{"formula": "FeGaF6", "sg": "R-3", "xc": "hybrid DFT (HSE06)", "band gap narrowing due to parallel spin alignment (HSE06) [eV]": 0.06, "Eg (HSE06, FM) [eV]": 5.18}
{"formula": "ScRu3Sn2", "sg": "P-3m1", "xc": "DFT (r2SCAN)", "magnetization M [μB/atom]": 0.00}
{"formula": "Si2NF5", "sg": "P2_1", "xc": "r2SCAN+rVV10", "volume per atom [Å³/atom]": 13.4}
{"formula": "Cd3(AsO4)2", "sg": "C2/m", "xc": "DFT (r2SCAN)", "magnetization M [μB/atom]": 0.00}
{"formula": "MgAl2H8", "sg": "P2", "xc": "G0W0 from r2SCAN", "calculated difference between the direct and fundamental G0W0 band gaps without excitonic effects [eV]": 0.10}
{"formula": "TlMgF3 fluoroperovskite", "xc": "DFT (r2SCAN)", "volume per atom [Å³/atom]": 13.6}
{"formula": "HfNi3Sn2", "sg": "P-3m1", "xc": "DFT-PBE", "formation enthalpy [eV/atom]": -0.29}
{"formula": "Y2NiVO6", "sg": "P2_1/c", "xc": "DFT (r2SCAN)", "volume per atom [Å³/atom]": 11.0}
{"formula": "TaBS", "sg": "P-3m1", "xc": "HSE06+D3", "ρ_calc [g/cm^3]": 9.39}
{"formula": "MnMo2O4", "sg": "P2", "xc": "DFT (r2SCAN)", "volume per atom [Å³/atom]": 11.3}
{"formula": "cubic double perovskite Ba2MgOsO6", "xc": "DFT (r2SCAN)", "ΔE for O2 release [eV per molecule]": 5.08, "weight fraction released as O2 in the first step [%]": 8.2}
{"formula": "TlAl2PS6", "sg": "I422", "xc": "DFT (r2SCAN)", "ρ_calc [g/cm^3]": 2.92, "E_compound − E_competing phases [meV per atom]": 6, "cohesive energy per atom [eV/atom]": 3.88}
{"formula": "Fe7CoN", "sg": "I-4m2", "xc": "DFT (r2SCAN)", "volume per atom [Å³/atom]": 11.2}
{"formula": "MgCo2Ga5", "sg": "Pnnm", "xc": "DFT-PBE", "volume per atom [Å³/atom]": 16.1}
{"formula": "BaCoOS", "sg": "Cmcm", "xc": "r2SCAN+rVV10", "magnetization M [μB/atom]": 0.00}
{"formula": "Ce6Ni6P17", "sg": "I-43m", "xc": "DFT (r2SCAN)", "formation enthalpy [eV/atom]": -0.99}
{"formula": "CsMnCrF6", "sg": "Imma", "xc": "DFT-PBE", "magnetization M [μB/atom]": 0.00}
{"formula": "Sr(OH)2·2H2O", "sg": "Aea2", "xc": "r2SCAN+rVV10", "volume per atom [Å³/atom]": 9.5}
{"formula": "ordered KBr0.5Cl0.5", "sg": "R3m", "xc": "HSEsol", "volume per atom [Å³/atom]": 32.8}
{"formula": "CsSrGaF6", "sg": "F-43m", "xc": "DFT-PBE", "calculated smallest direct band-gap energy Eg,dir [eV]": 6.13}
{"formula": "KInMo2O8", "sg": "R-3", "xc": "hybrid DFT (HSE06)", "calculated electronic band gap [eV]": 5.41}
{"formula": "HfBr2Cl", "sg": "Amm2", "xc": "HSEsol", "calculated smallest direct band-gap energy Eg,dir [eV]": 1.06}
{"formula": "LiFeNi2Sb2", "sg": "I-42d", "xc": "DFT (r2SCAN)", "magnetization M [μB/atom]": 0.52}
{"formula": "MnO2", "sg": "I4/m", "xc": "hybrid DFT (HSE06)", "band gap narrowing due to parallel spin alignment (HSE06) [eV]": 0.08, "Eg (HSE06, FM) [eV]": 2.95}
{"formula": "K4CdBr6", "sg": "Im-3m", "xc": "r2SCAN+rVV10", "volume per atom [Å³/atom]": 36.0}
{"formula": "Er3Re2Si3", "sg": "P63/mcm", "xc": "DFT (r2SCAN)", "formation enthalpy [eV/atom]": -0.51}
{"formula": "LaHTe", "sg": "P6_3/mmc", "xc": "DFT-PBE", "ρ_calc [g/cm^3]": 6.46, "E_compound − E_competing phases [meV per atom]": -113, "cohesive energy per atom [eV/atom]": 4.23}
{"formula": "Cs3V2Br7", "sg": "Cmmm", "xc": "r2SCAN+U", "ρ_calc [g/cm^3]": 4.12, "E_compound − E_competing phases [meV per atom]": 27}
{"formula": "Li2ZnSi", "sg": "P6_3/mmc", "xc": "DFT-PBE", "modulus of rigidity [GPa]": 42, "E [GPa]": 96}
{"formula": "Sc4Fe2PdHg", "sg": "R-3m", "xc": "DFT (r2SCAN)", "maximum local magnetic moment [μB]": 1.99, "saturation magnetization [T]": 0.00, "magnitude of the spin polarization at the Fermi level [%]": 0.0, "energy by which FM order is favored over the best competing order [meV per magnetic atom]": -8}
{"formula": "Ra2MgF6", "sg": "I4/mmm", "xc": "r2SCAN0", "calculated electronic band gap [eV]": 9.96}
{"formula": "AgCoF5", "sg": "C2/c", "xc": "r2SCAN+U", "maximum altermagnetic splitting ΔE_max [eV]": 0.11, "average altermagnetic spin splitting [eV]": 0.021, "energy gain of the most stable altermagnetic configuration over the lowest non-altermagnetic one [meV per magnetic atom]": 13.4}